{"formula": "clean α-quartz SiO₂(0001) with its dangling bonds closed by Si-O-Si linkages", "case": "reaction H2S → SH* + H* (dissociative adsorption), slab area 1.44 nm² per cell", "xc": "HSE06-D3(BJ)//r2SCAN+rVV10 with a CCSD(T) cluster correction", "remark": "not checked against measurements", "energy of adsorption of the unreacted species (exothermic taken as negative) [eV]": -0.21}
{"formula": "H-terminated Si(001)-(2×1) under −1.5% in-plane strain", "case": "reaction SiH4(g) + H* → SiH3* + H2(g) (exchange with a surface group; the molecule's Si atom gives one of its own H atoms to the leaving group, and takes the surface's) at a surface Si atom, periodic surface cell, 2.29 nm²", "xc": "RPBE//r2SCAN+rVV10", "remark": "not checked against measurements", "precursor-state adsorption energy before reaction (negative = bound) [eV]": 0.18, "reaction energy from separated reactants to separated products [eV]": 0.02, "E(adsorbed products) − E(separated reactants), before desorption [eV]": 0.09, "ΔE_des of the gaseous product [eV]": -0.06}
{"formula": "2×1-reconstructed Si(001) with rebonded SB steps, otherwise H-terminated", "case": "reaction Si2H6(g) → SiH3* + SiH3* (dissociative adsorption; SiH3 goes to the Si atom and SiH3 to the Ge atom) at two neighbouring rebonded atoms at a step's foot (bare Si and bare Ge), periodic surface cell, 4.73 nm²", "xc": "HSE06-D3(BJ)//r2SCAN+rVV10", "remark": "not checked against measurements", "precursor-state adsorption energy before reaction (negative = bound) [eV]": -0.72, "product energy referenced to the separated reactants [eV]": -2.75}